First-principles data

When Au on Si's site in 3C-SiC (space group F-43m) (3C polytype, charge 0, spin 3/2, about Td symmetry) is calculated with HSE06, the net unpaired spin on all gold atoms combined is 0.59 electrons, the net unpaired spin on all carbon atoms combined is 2.15 electrons and the net unpaired spin on all silicon atoms combined is 0.26 electrons.
We ran DD-PBE0 on HSE06 geometries on Au on Si's site next to Sn on Si's site in diamond cubic Si (space group Fd-3m) (charge +1, spin 1, about C3v symmetry) (remark: the ground state is unsure) and found that its net unpaired spin on all gold atoms combined is 0.29 electrons, its net unpaired spin on all silicon atoms combined is 1.69 electrons and its net unpaired spin on all tin atoms combined is 0.02 electrons.